Compound & Symmetry & System & Method & Remark & Result \\
\hline
rhombohedral ZnRhF$_6$ (zinc rhodium fluoride) & R$\bar{3}$, #148 & (0001) biaxial strain, ε = +1.6% & SevenNet-0 (machine-learned potential) & - & strain energy per atom 0.502 meV per atom; direction-averaged in-plane stress σ$_{ip}$ (positive for tension) 0.337 GPa \\
tetragonal GaAl$_2$P$_2$As & I$\bar{4}$m2, #119 & uniaxial strain ε = +4.5% along [110] & GFN1-xTB (tight binding) & - & strain energy per atom 9.209 meV per atom; uniaxial tensile stress (negative in compression) 3.117 GPa \\
stannite-type Cu$_2$HgSnS$_4$ & - & uniaxial strain ε = -2.4% along [100] & PBEsol & - & strain energy per atom 1.509 meV per atom; uniaxial tensile stress (negative in compression) -0.943 GPa \\
trigonal Mg$_4$CdZnO$_6$ (magnesium cadmium zinc oxide) & P$\bar{3}$m1, #164 & uniaxial strain ε = -1.6% along [0001] & r²SCAN & - & strain energy per atom 2.485 meV per atom; uniaxial tensile stress (negative in compression) -4.754 GPa \\
alpha′-Ag$_3$In & Pm$\bar{3}$m, #221 & uniaxial strain ε = +1% along [111] & r²SCAN & doubtful: the k-mesh, or the interpolation on it, may be too coarse & strain energy per atom -0.061 meV per atom; uniaxial tensile stress (negative in compression) 0.292 GPa \\
Mn2CoAl & F-43m & +1% uniaxial strain along [001], other dimensions held & MACE-MPA-0 (machine-learned potential) & - & strain energy per atom 0.631 meV per atom; uniaxial tensile stress (negative in compression) 1.695 GPa \\
In5As4Sb & R3m & +0.75% uniaxial strain along [11-20] & GFN1-xTB (tight binding) & - & strain energy per atom 0.016 meV per atom; uniaxial tensile stress (negative in compression) 0.145 GPa \\
SiSn & Pmma & +3.6% biaxial strain in the (001) plane, other dimensions held & HSE06 & - & strain energy per atom 30.94 meV per atom; direction-averaged in-plane stress σ$_{ip}$ (positive for tension) 4.682 GPa \\
Ga3AlAs2Sb2 & R3m & +2% uniaxial strain along [1-100] & LDA & - & strain energy per atom 2.535 meV per atom; uniaxial tensile stress (negative in compression) 1.727 GPa \\
Rb2K2BeAsP & R3m & -3% uniaxial strain along [11-20], other dimensions held & r²SCAN & - & strain energy per atom 3.116 meV per atom; uniaxial tensile stress (negative in compression) -0.959 GPa \\
hexagonal indium nitride & - & uniaxial strain ε = +1.5% along [1$\bar{1}$00] & GFN1-xTB (tight binding) & - & strain energy per atom 1.020 meV per atom; uniaxial tensile stress (negative in compression) 1.258 GPa \\
orthorhombic La-Ni-Zn compound La$_2$NiZn & Amm2, #38 & (001) biaxial strain, ε = -1.5% & PET-OMat-S (machine-learned potential) & - & strain energy per atom 2.045 meV per atom; direction-averaged in-plane stress σ$_{ip}$ (positive for tension) -0.855 GPa \\
δ-tungsten carbide & - & (11$\bar{2}$0) biaxial strain, ε = -1.5% & PET-MAD-S 1.6 (machine-learned potential) & - & strain energy per atom 11.95 meV per atom; direction-averaged in-plane stress σ$_{ip}$ (positive for tension) -12.14 GPa \\
monoclinic Zn$_4$AsPN$_6$ & Cm, #8 & (010) biaxial strain, ε = +1% & PBEsol+D3(BJ) & - & strain energy per atom 2.231 meV per atom; direction-averaged in-plane stress σ$_{ip}$ (positive for tension) 3.269 GPa \\
tetragonal ordered Mg$_{0.25}$Cd$_{0.25}$Zn$_{0.5}$S & I$\bar{4}$2m, #121 & uniaxial strain ε = +0.75% along [110] & rMS-RPBEl & - & strain energy per atom 0.320 meV per atom; uniaxial tensile stress (negative in compression) 0.626 GPa \\
Li2H6PtO6 & P-3 & -2.25% biaxial strain in the (0001) plane, other dimensions held & MACE-MPA-0+D3(BJ) (machine-learned potential) & - & strain energy per atom 3.279 meV per atom; direction-averaged in-plane stress σ$_{ip}$ (positive for tension) -3.376 GPa \\
trigonal MgZn$_2$SeTe$_2$ & P3m1, #156 & uniaxial strain ε = +3.6% along [0001] & LDA & - & strain energy per atom 8.278 meV per atom; uniaxial tensile stress (negative in compression) 2.886 GPa \\
cubic Ca$_3$GaO (calcium gallium oxide) & Pm$\bar{3}$m, #221 & (001) biaxial strain, ε = -1.6% & HSEsol & doubtful: the k-mesh, or the interpolation on it, may be too coarse & strain energy per atom 4.812 meV per atom; direction-averaged in-plane stress σ$_{ip}$ (positive for tension) -2.130 GPa \\
high-pressure clinoenstatite (magnesium metasilicate) & - & (001) biaxial strain, ε = -0.75% & MS1 & - & strain energy per atom 0.928 meV per atom; direction-averaged in-plane stress σ$_{ip}$ (positive for tension) -1.609 GPa \\
cubic Cs$_2$RbRhCl$_6$ (cesium rubidium rhodium chloride) & Fm$\bar{3}$m, #225 & [110]–[001] shear strain: +3% & r²SCAN & - & strain energy per atom 0.393 meV per atom; shearing stress 0.131 GPa \\
Ta3Mn3Ir3Al2Tl & Imm2 & -1.5% biaxial strain in the (001) plane & r²SCAN+rVV10+SOC & - & strain energy per atom 8.191 meV per atom; direction-averaged in-plane stress σ$_{ip}$ (positive for tension) -6.060 GPa \\
1T-hafnium disulfide & P$\bar{3}$m1, #164 & (0001) biaxial strain, ε = +1.5% & PET-OMat-S+D3(BJ) (machine-learned potential) & - & strain energy per atom 4.944 meV per atom; direction-averaged in-plane stress σ$_{ip}$ (positive for tension) 2.439 GPa \\
orthorhombic BaMg$_2$O$_3$ (barium magnesium oxide) & Immm, #71 & (100) biaxial strain, ε = -0.8% & r²SCAN & - & strain energy per atom 1.019 meV per atom; direction-averaged in-plane stress σ$_{ip}$ (positive for tension) -1.374 GPa \\
monoclinic ordered Cd$_{0.5}$Hg$_{0.5}$Se & Cm, #8 & +1.5% equibiaxial strain in (001), other strain components zero & r²SCAN & - & strain energy per atom 4.350 meV per atom; direction-averaged in-plane stress σ$_{ip}$ (positive for tension) 1.540 GPa \\
orthorhombic In$_5$NP$_3$As & Imm2, #44 & uniaxial [100] strain of -3%, laterally clamped & GFN1-xTB (tight binding) & - & strain energy per atom 7.297 meV per atom; uniaxial tensile stress (negative in compression) -3.218 GPa \\
triclinic Cd$_2$Zn$_4$SeS$_5$ & P1, #1 & uniaxial strain ε = +3% along [001] & PBEsol & - & strain energy per atom 4.536 meV per atom; uniaxial tensile stress (negative in compression) 2.310 GPa \\
cubic ordered Mg$_{0.25}$Zn$_{0.75}$S & P$\bar{4}$3m, #215 & -4.5% equibiaxial strain in (001), other strain components zero & PET-MAD-S 1.6 (machine-learned potential) & - & strain energy per atom 42.95 meV per atom; direction-averaged in-plane stress σ$_{ip}$ (positive for tension) -8.312 GPa \\
tetragonal Rb$_2$ZnGeSe$_4$ & I$\bar{4}$2m, #121 & (100) biaxial strain, ε = -1% & r²SCAN+rVV10 & - & strain energy per atom 1.242 meV per atom; direction-averaged in-plane stress σ$_{ip}$ (positive for tension) -0.731 GPa \\
monoclinic PbSn$_5$Se$_6$ (lead tin selenide) & C2/m, #12 & [001]–[010] shear strain: +2.4% & r²SCAN+rVV10 & - & strain energy per atom 1.645 meV per atom; shearing stress 0.810 GPa \\
CdZn3Se3Te & Pmm2 & -1.2% uniaxial strain along [010] & r²SCAN & - & strain energy per atom 0.789 meV per atom; uniaxial tensile stress (negative in compression) -0.827 GPa \\
moganite (SiO2) & C2/c & +0.5% biaxial strain in the (010) plane & PBEsol & - & strain energy per atom 0.151 meV per atom; direction-averaged in-plane stress σ$_{ip}$ (positive for tension) 0.387 GPa \\
TaCr2Mn & F-43m & +2.4% biaxial strain in the (111) plane & PET-OMat-S (machine-learned potential) & - & strain energy per atom 14.45 meV per atom; direction-averaged in-plane stress σ$_{ip}$ (positive for tension) 7.430 GPa \\